Computed values

SrNb2O6 (space group P4/mmm), +0.75% biaxial strain in the (001) plane
functional: r2SCAN
remark: doubtful
hole effective mass m_h* harmonically averaged over directions: 1.460 m₀

3C-GaP
functional: SCAN
hole effective mass m_h* harmonically averaged over directions: 0.217 m₀
measured: hole mass = 0.6 m_e (weighted average)

Cd4SeTe3 (space group Cm), (100) biaxial strain, ε_∥ = +2.4%, ε_⊥ = 0
functional: r2SCAN
hole effective mass m_h* harmonically averaged over directions: 0.215 m₀
strain-induced change in total energy: 10.16 meV per atom
half-trace of the in-plane stress tensor (compression negative): 2.108 GPa

GeS, sheet, +2.4% biaxial strain in its plane
functional: PBE
hole effective mass m_h* harmonically averaged over directions: 0.815 m₀
strain-induced change in total energy: 6.033 meV per atom
mean in-plane stress (σ_xx + σ_yy)/2 (negative in compression): 0.921 N/m

Ba2TiSnO6 (space group P4/mmm), at the lattice parameters of Sr2TiSnO6
functional: LDA
remark: doubtful
hole effective mass m_h* harmonically averaged over directions: 1.284 m₀

LiSbS2 (space group P-3m1)
functional: PBEsol
hole effective mass m_h* harmonically averaged over directions: 0.661 m₀
polycrystalline shear modulus in the Voigt-Reuss-Hill approximation: 26.00 GPa
Hill-averaged Young's modulus: 66.06 GPa
single-crystal elastic constant C11: 99.96 GPa
single-crystal elastic constant C12: 35.41 GPa

BaSrHfSnO6 (space group Pmmm), ε_[010] = +1.6%, uniaxial
functional: r2SCAN+SOC
remark: doubtful
hole effective mass m_h* harmonically averaged over directions: 1.225 m₀

Si2C3 (space group I-4m2), ε_[001] = -2.4%, uniaxial
functional: r2SCAN
remark: doubtful
hole effective mass m_h* harmonically averaged over directions: 0.656 m₀